the gas-phase protolysis Ru(CH2CHCH2)2(cod) + HCOOH → Ru(CH2CHCH2)(HCOO)(cod) + CH3CHCH2, cod: 1,5-cyclooctadiene by ωB97M-V//ωB97X-D3(BJ) → Eckart κ(T) for the highest transition state at T = 100 °C 3.1, Eckart κ(T) for the highest transition state at T = 200 °C 2, Eckart κ(T) for the highest transition state at T = 300 °C 1.6, Eckart κ(T) for the highest transition state at T = 400 °C 1.4
substrate-free film of 10 cation planes cut parallel to (110) from a halite-type AlN crystal (Fm-3m), 2×2 cell, with 2 HF taken up on each face per 46 Å² cell by r2SCAN+rVV10 (remark: not checked against measurements; sensitive to the arrangement of H) → magnitude of the vacuum-level step across the film 0.00 eV, ionisation energy minus that of the adsorbate-free film (taken from the bulk valence band edge, mean of both sides) -0.25 eV
single H trapped at an O vacancy in amorphous Sn–Zn–O with an Sn:Zn cation ratio of 1:1, charge -1, with H bonded to Sn at 1.79 Å, Sn at 2.18 Å, and 2.48 Å from the nearest O by DFT-r2SCAN (remark: a learned potential made the glass; this method's wavenumbers just missed their lab check) → highest harmonic vibrational frequency of H 1588 cm⁻¹, net atomic charge of H from Bader analysis -0.46 e
orthorhombic Hf0.5Zr0.5O2(100) on amorphous SiO2, Hf atom (bonded to 7 O at 1.99 to 2.61 Å and 1 F at 2.17 Å; bonded to the added F; 0.7 Å into the orthorhombic Hf0.5Zr0.5O2 from the interface) at an O vacancy with added F (charge +1; 0.7 Å into the orthorhombic Hf0.5Zr0.5O2 from the interface) in a stack by PBEsol ΔSCF on HSE06 geometries (remark: atoms' shifts narrowly missed their lab check; one small model of the interface; the alloy is an ordered stand-in; the frozen core made Hf's shifts 21% too large in test molecules) → Hf 4f XPS shift relative to the mean line of pristine orthorhombic Hf0.5Zr0.5O2 0.94 eV, ΔE_IS(Hf 4f) relative to the mean line in defect-free o-Hf0.5Zr0.5O2 0.78 eV, final-state part of the Hf 4f CLS vs. the mean line in the interior of defect-free o-Hf0.5Zr0.5O2 0.16 eV
adsorbate-free Ta(110), surface Ta atom (bonded to 10 Ta, and to F of the adsorbate; 0.1 Å above the adsorbate-free surface's top heavy atom; one of 5 alike) beside reacted SF6 (split into FS (on Ta) and 5 × F (on Ta)), coverage 0.81 per nm² by RPBE ΔSCF on r2SCAN+rVV10 geometries (remark: its lab check passed, but had no case like this; other products may be lower) → BE(Ta 4f7/2) relative to the Fermi edge with single-line experimental calibration 22.21 eV, Ta 4f7/2 chemical shift referenced to the substrate's own Ta 4f7/2 line 0.65 eV
an intermediate of the gas-phase silylation Rh(EtCp)(cod) + SiH4 → Rh(SiH3)(cod) + EtCpH, singlet, whose only reacting bonds are the old Rh-C and the new Rh-Si; EtCpH: 1-ethylcyclopentadiene, cod: 1,5-cyclooctadiene by ωB97X-D3(BJ) → distance between the H and C atoms that become bonded in the reaction 2.85 Å, MBO of the H–C bond that forms in the reaction 0.05
β-Si3N4(0001) covered with NH2 (6.0 nm⁻²) and NH (6.0 nm⁻²), band of the Ru-C stretch of CH bonded to two C and Ru (2 modes per cell) at the reacting site after the step N-H* + RuCp2 → N-Ru(C5H5)* + CpH, 1.5 nm² cell by r2SCAN+rVV10 (remark: not checked against measurements; the product may have lower forms; less sure, as it couples to atoms that were held) → I_IR per cell (E ⊥ surface) 6.4 km/mol
bare Co(0001) substrate, ordered monolayer of the carboxylic acid C12H22O2 (R-COOH → RCOO* + ½ H2, R = undec-10-enyl), 3.81 molecules per nm², 1 per cell by rev-vdW-DF2 (remark: this kind of calculation missed its lab check) → d_SAM (top uncoated-surface atom to top adsorbate atom, excl. H) 12.4 Å
aqueous Cd-Se scission with H3PO4 as the etching species (Cd(OH)(H2O)2-SeH cluster for CdSe), 3 further explicit waters, etchant at 1 mol/L, direct path with no adduct by ωB97M-V/SMD//B3LYP-D4 (remark: this method missed its lab check; the metal has fewer neighbors than in many solids, so may react far more easily than its film; the metal may hold too few waters; ωB97M-V's barriers on metals are below measured ones) → ΔG‡(25 °C, largest rise from reactants or any earlier minimum, incl. off-path) 43.5 kJ/mol, log10 of the per-bond transition state theory rate in s⁻¹ at 25 °C in 1 M etchant 5.2
the reaction (CH3)2NNH2* → N(CH3)2* + NH2* on Ru(0001) precovered with 2.9 PF3 per nm², 1.02 nm² cell by RPBE//rev-vdW-DF2 (remark: any barrier to entering the layer is left out) → E_TS relative to the gas-phase reactant -0.10 eV
reaction Ir(EtCp)(chd)* → Ir(cyclo[C(CHCH3)CHCHCHCH])(chd)* + H* on Ir(111) precovered with 3.7 NH per nm², 1.61 nm² cell, chd: 1,3-cyclohexadiene by harmonic transition-state theory on RPBE//rev-vdW-DF2 (remark: the layer has a lower arrangement that the search missed; the search may have missed a lower arrangement of the layer; may be too fast, as any rise to the separated fragments isn't counted; the reactant is unbound in this method, so this means little) → log₁₀ of the forward rate constant k_f (s⁻¹) at 200 °C -5.3, log₁₀ of the forward rate constant k_f (s⁻¹) at 300 °C -2.1, log₁₀ of the forward rate constant k_f (s⁻¹) at 400 °C 0.1
Ta(CH3OH)(CH3O)3(NH2) on N-terminated ε-TaN(10-11) by rev-vdW-DF2 → tantalum–nitrogen bond length in the adsorbate 2.18 Å